Q: What does r2SCAN+rVV10 give for a surface N atom (bonded to 2 Si, and to Hf of the adsorbate; 1.4 Å below the adsorbate-free surface's top heavy atom) beside the adsorbed product of the step Hf-N-H* + Ti(NMe2)4 → Hf-N-Ti(NMe2)3* + HNMe2 (earlier: HfCl4 binds at N-H and loses Cl as HCl, then NH3 replaces the grafted group's Cl with NH2, releasing HCl (three times)) on (0001) surface of β-Si3N4 with NH2 and NH coverages of 6.0 and 6.0 nm⁻² (coverage 0.67 per nm²) (remark: the product may have lower forms)?
A: The r(N-Si) is 1.69 Å and the N–Hf bond length to the adsorbate is 2.19 Å.

Task: estimate the HSE06 on r2SCAN geometries result for an O atom (neighbours Ga at 2.01 Å (which has 4 O), In at 2.08 Å (5 O), In at 2.22 Å (6 O), In at 2.31 Å (6 O); 3.12 Å from the defect) at an O vacancy (charge +1; the missing O was bonded to 2 In and 1 Ga; nearest metals Ga at 1.9 Å, In at 2.0 Å, In at 2.7 Å, In at 3.3 Å and In at 3.5 Å) in amorphous In-Ga-O with In:Ga = 2:1 (remark: not checked against measurements; a learned potential made the glass; it may ionize in a larger cell; this form is never the stable one in HSE06).
Answer: ¹⁷O isotropic hfcc -45.2 MHz, oxygen-17 principal hyperfine parameter A of smallest magnitude -35.9 MHz, principal ¹⁷O hyperfine coupling constant of intermediate magnitude -36.0 MHz and principal ¹⁷O hyperfine coupling constant of largest magnitude -63.7 MHz

Task: estimate the B3LYP-D4/C-PCM result for the second intermediate in the aqueous cleavage of the Si-O bond of Si(OH)2F-OSiH3 (a cluster model of SiO2) by two HF (3 further explicit waters, etchant at 1 mol/L, its parts already together, associative path; at this point: adduct).
Answer: r(Si–O_leaving) 1.655 Å

Q: What does r2SCAN give for ZrO2 (polar orthorhombic, Pca2_1) co-doped with Gd on 6.25% and Ga on 6.25% of cation sites, with charge-compensating vacancies on 3.12% of the O sublattice (stress-free, one quasi-random Zr28Gd2Ga2O62 cell, single domain, axis 1 the long one and 3 along the polarization as counted from fluorite) (remark: not checked against measurements)?
A: The C11 is 271 GPa, the C22 is 309 GPa, the C33 is 365 GPa, the C23 is 126 GPa, the C13 is 87 GPa and the C12 is 124 GPa.

Task: estimate the r2SCAN result for an In atom (neighbours O at 2.09, 2.15, 2.15, 2.16 and 2.24 Å; nearest metal Zn at 2.99 Å; 5.34 Å from the defect) at an O vacancy (charge +1; the missing O was bonded to 3 In and 1 Zn; nearest metals Zn at 1.8 Å, In at 2.3 Å, In at 2.5 Å, In at 2.8 Å and In at 2.9 Å) in amorphous indium gallium zinc oxide with an atomic ratio of In:Ga:Zn = 5:1:6 (remark: a learned potential made the glass; it may ionize in a larger cell; this form is never the stable one in HSE06).
Answer: s-orbital spin population in the atom's PAW sphere 0.004 electrons, p-orbital spin population in the atom's PAW sphere 0.002 electrons and local d spin magnetization in the PAW sphere 0.001 electrons

Q: What does r2SCAN+rVV10//rev-vdW-DF2 give for the bond-breaking step that turns adsorbed HCO into adsorbed CH plus oxygen adatom on Co/Si-terminated CoSi2(110) (remark: the same calculation in rev-vdW-DF2 missed its lab check)?
A: The activation energy from the adsorbed reactant is 0.47 eV.

Task: estimate the PBEsol result for rhombohedral NbLiO3 (space group R3c) (LiNbO3-type structure, in shear on (0001) along [2-1-10], other stresses relaxed) (remark: not checked against measurements).
Answer: engineering shear strain at peak shear stress 14 %

Q: What does detailed balance with unit sticking on rev-vdW-DF2 give for adsorbed CO on ε-TaN(10-11) (N termination) (remark: this method missed its lab check on binding energies)?
A: The log10 of the desorption rate constant in s⁻¹ at 200 °C is -3.5, the log10 of the desorption rate constant in s⁻¹ at 300 °C is 0.1 and the log10 of the desorption rate constant in s⁻¹ at 400 °C is 2.5.